1. KNa2Mg2H7 (I4/mmm): HSE06 hybrid DFT computed lowest direct bandgap 4.85 eV
2. NiZrSe2 (P3m1): r2SCAN meta-GGA volume per atom 22.8 Å³/atom
3. Ti2WS8 (Pm), temperature: 300: r2SCAN+rVV10 maximum directional lattice thermal conductivity at 300 K from the Boltzmann transport equation with r2SCAN 19.50 W m⁻¹ K⁻¹, isotopically pure average lattice thermal conductivity at 300 K (r2SCAN, BTE) 12.30 W m⁻¹ K⁻¹, four-phonon contribution to the total scattering rate of heat-carrying phonons at 300 K (BTE, r2SCAN) 12 %, phonon MFP at 50% of cumulative κL at 300 K from the Boltzmann transport equation with r2SCAN 76.9 nm
4. HfZrSeS5 (Pm): r2SCAN+rVV10 vertical energy spacing from the valence band edge to the next band below 0.22 eV, smallest splitting between the lowest and next conduction bands near the conduction band minimum 0.60 eV, minimum splitting between the top two valence bands near the VBM 0.03 eV, average in-plane electron effective mass 0.16 m_0
5. zinc imide (P4/nmm): HSE06 hybrid DFT computed bandgap 2.37 eV
6. Ba2ScO3F (I4mm): r2SCAN meta-GGA ε∞ 3.68, min ω_opt(Γ) 84 cm-1, top of the phonon spectrum at Γ with the LO–TO correction applied 601 cm-1, average polar-mode frequency ⟨ω⟩ 149 cm-1
7. CsCuH2 (C2/c): r2SCAN meta-GGA volume per atom 19.5 Å³/atom
8. CaHfRh4Si4 (P4/mmm): r2SCAN meta-GGA total magnetic moment per atom 0.00 μB/atom